DFT results

| compound | space group | system | functional | ΔE$_{f}$ [eV] |
|---|---|---|---|---|
| monoclinic TbS$_{2}$ | P2$_{1}$/c | neutral Tb vacancy, Tb-rich growth conditions | r²SCAN | 7.17 |
| wurtz-stannite Cu$_{2}$MgSiS$_{4}$ | - | neutral Cu vacancy, Cu-rich growth conditions | r²SCAN | 0.64 |
| rhombohedral ordered Mg$_{0.5}$Hg$_{0.5}$S | R3m | neutral Mg vacancy, Mg-rich growth conditions | r²SCAN | 5.37 |
| rhombohedral Bi$_{2}$GeTe$_{4}$ | R-3m | neutral Te vacancy, Te-rich growth conditions, 6c site at fractional coordinates (0, 0, 0.13) | r2SCAN+rVV10 | 1.65 |
| 1T'-TaTe2 | C2/m | neutral Te vacancy, site 4i at 0.29 0 0.38, Te-rich | r2SCAN+rVV10 | 2.34 |
| orthorhombic InAl$_{2}$N$_{3}$ | Cmc2$_{1}$ | neutral N vacancy, Wyckoff 4a, (x, y, z) = (0, 0.2, 0.58), N-rich chemical potentials | r²SCAN | 3.82 |
| B19 WIr | - | neutral Ir vacancy, Ir-rich growth conditions | r²SCAN | 3.87 |
| enargite-type Cu$_{3}$PSe$_{4}$ | - | neutral Se vacancy, Wyckoff 2a, (x, y, z) = (0, 0.15, 0.62), Se-rich chemical potentials | r²SCAN | 1.46 |